Computed values

formula & space group & case & theory & remark & result \\
\hline
MnGaSi & I4/mmm & -1% (001) biaxial strain & HSE06 & - & electronic density of states near the Fermi level (within about 0.2 eV) 0.216 states/eV per atom; total energy per atom referenced to zero strain 3.008 meV atom⁻¹; average in-plane stress (tensile positive) -3.667 GPa \\
Zr2HfC2N & P-3m1 & at the lattice parameters of Zr2NbC2N & MS2 & - & electronic density of states near the Fermi level (within about 0.2 eV) 0.164 states/eV per atom \\
HfTiNi6 & P-6m2 & - & AM05 & doubtful: the average over energy may be far from the value at the Fermi level itself, and can even change the other way & electronic density of states near the Fermi level (within about 0.2 eV) 0.306 states/eV per atom \\
MoSi2-type Au2Al & - & uniaxial [110] strain of -0.8% & r2SCAN+D3(BJ)-ATM & - & electronic density of states near the Fermi level (within about 0.2 eV) 0.221 states/eV per atom; average vF 12.32 10⁵ m/s; total energy per atom referenced to zero strain 0.384 meV atom⁻¹; tension-positive uniaxial stress -0.955 GPa \\
Y3Ga & Pm-3m & - & HSE06 & - & electronic density of states near the Fermi level (within about 0.2 eV) 0.969 states/eV per atom; average vF 3.646 10⁵ m/s \\
HgCd2Sn2Te5 & Imm2 & - & LDA & doubtful & electronic density of states near the Fermi level (within about 0.2 eV) 0.271 states/eV per atom \\
TiTa2CN2 & P3m1 & on the lattice of TiW2CN2 & HSE06 & - & electronic density of states near the Fermi level (within about 0.2 eV) 0.278 states/eV per atom; spin polarization P close to the Fermi level 48.70 %; largest local magnetic moment (spin contribution) 0.392 Bohr magnetons \\
AgCuAl2 & Cmme & at the lattice parameters of IrCuAl2 & MS1 & - & electronic density of states near the Fermi level (within about 0.2 eV) 0.308 states/eV per atom \\
AgInSn & I4mm & - & PBEsol+SOC & doubtful & electronic density of states near the Fermi level (within about 0.2 eV) 0.515 states/eV per atom; average vF 9.440 10⁵ m/s \\
ZnNi2In & P63/mmc & - & WC & - & electronic density of states near the Fermi level (within about 0.2 eV) 0.569 states/eV per atom \\
HfTaC2 & R-3m & - & r2SCAN-L & - & electronic density of states near the Fermi level (within about 0.2 eV) 0.281 states/eV per atom; average vF 7.396 10⁵ m/s \\
WRu2Zn & Fm-3m & P = 10 GPa & SCAN & - & electronic density of states near the Fermi level (within about 0.2 eV) 0.106 states/eV per atom \\